DFT (r2SCAN) gives the Ca(Hf)-Cu(i) associate in baddeleyite-type hafnium oxide (most stable configuration of each charge state) (remark: not checked against measurements) a relaxation volume ΔV_rel of the 0 charge state of 13.0 Å³.

HSE06-D3(BJ)//r²SCAN+rVV10 gives the etch step (*NH)2(*O)Si(OH) + H2O(g) + H2O(g) → (*NH)(*O)Si(OH)2 + *NH2 + H2O(g) (H2O breaking the Si-N back bond, with a second H2O as the proton's relay) on amorphous Si2N2O with 1.7 NH2, 3.4 OH and 3.4 NH per nm² (at the Si that starts bonded to O at 1.62, O at 1.66, N at 1.70 and N at 1.73 Å, whose 1.73 Å bond breaks, 1.18 nm² cell) (remark: not checked against measurements; its edge-sharing tetrahedra may be unusually reactive; one patch of a glass that a learned potential made; one site of one small amorphous model; the surface is metastable, as it has a lower form) a relative energy of the separated products (separated reactants = 0) of -0.80 eV, a relative energy of the adsorbed product state (separated reactants = 0) of -1.42 eV and a desorption energy E_des of the volatile product of 0.63 eV.

ωB97M-V//r²SCAN+rVV10 predicts that the reaction Pb(C2H5)2* → Pb vacancy + Pb(C2H5)2(g) at a top Pb atom (originally bonded to 7 F) on β-PbF2 (111) facet (lateral cell area of 1.35 nm²) (remark: not checked against measurements; a state may be metastable; includes a rearrangement of the surface; may include a rearrangement of the surface; the vacancy's form may be peculiar to r2SCAN+rVV10) has an energy change on desorption of the etch product of 1.24 eV.

RPBE//r²SCAN+rVV10 gives the reaction Al(CF3COO)2* + F* → Al vacancy + AlF(CF3COO)2(g) at a top Al atom (originally bonded to 3 O and 3 F) on fluorinated α-Al2O3(0001), θ(F) = 15.3 nm⁻² (lateral cell area of 1.37 nm²) (remark: not checked against measurements; a state may be metastable) an energy change on desorption of the etch product of -0.56 eV.

r²SCAN+rVV10//rev-vdW-DF2 gives the reaction CH3CH(CH3)OH* → CH3CH(CH2)OH* + H* on Mo(110) precovered with 3.6 PF3 per nm² (1.12 nm² cell) (remark: the same calculation in rev-vdW-DF2 missed its lab check on clean surfaces' barriers) a barrier height from the adsorbed reactant to the transition state of 0.55 eV and an E_TS(covered) − E_TS(clean), both relative to the gas phase of -0.42 eV.

DFT (r2SCAN) predicts that a single interstitial Mo atom in a-Ga2O3 (net charge +5, Fermi energy at midgap, cell average over ground-state sites) (remark: not checked against measurements; a learned potential made the glass; charge or spin leaves the guest in some cells) has a solution energy referenced to bulk Mo of -2.57 eV and a solution energy relative to an isolated Mo atom of -8.19 eV.

rev-vdW-DF2 gives the reaction Ir(Cp)* → Ir* + (Cp)* on Ir(100) (remark: this method puts whole depositions too far uphill) a ΔE_rxn (species adsorbed separately) of -0.16 eV.

HSE06 on r²SCAN geometries gives an In atom (bonded to 5 O; to 6 O without the defect; 2.35 Å from the defect) at an O vacancy (charge +2; the missing O was bonded to 4 In; nearest metals In at 2.3 Å, In at 2.4 Å, In at 2.5 Å, In at 2.8 Å and Zn at 3.4 Å) in amorphous indium zinc oxide with an atomic In:Zn ratio of 2:1 (remark: such values missed their lab check, which had only other elements; a learned potential made the glass) a QCC C_Q for In-115 of -218 MHz.